Calculated properties

Calculations on Ce_Sr-doped cubic SrTiO3 (Pm-3m) at 6.25% Sr-site occupancy (1.0×10^21 cm^-3) (periodic charge-neutral doping, pristine r2SCAN lattice constants, SOC not included) with r2SCAN meta-GGA (remark: not checked against measurements; forms that distort the whole host were lower) yield a mean energy of the second-lowest minority-spin Ce f level in the conduction band (above the valence band edge) of 4.93 eV, a bottom of the second-lowest minority-spin Ce f level in the conduction band (above the valence band edge) of 4.92 eV, a top of the second-lowest minority-spin Ce f level in the conduction band (above the valence band edge) of 4.94 eV, a filling of the second-lowest minority-spin Ce f level in the conduction band of 0.0 % and a share on Ce of the second-lowest minority-spin Ce f level in the conduction band of 90 %.